Calculated properties

crystal	symmetry	functional	ΔHf [eV/atom]
Ba2In2O5	C2/m	DFT (PBEsol)	-2.07